DFT results

* cubic sodium selenoantimonate (I-43m), +1.5% biaxial strain in the (001) plane: PBEsol (remark: without LO-TO splitting) ω_max(Γ) 247 cm-1
* LaAuGe (P63mc), +1.5% biaxial strain in the (0001) plane, other dimensions held: r2SCAN+SOC (remark: doubtful) electronic density of states near the Fermi level (within about 0.2 eV) 0.179 states/eV per atom
* 2H-silver, at 4.5 GPa: PBEsol change in cell volume -3.392 %
* LiF (Fm-3m), +3% uniaxial strain along [001]: PBEsol lowest q = 0 optical phonon frequency ν_opt (minus sign if imaginary) 224.9 cm-1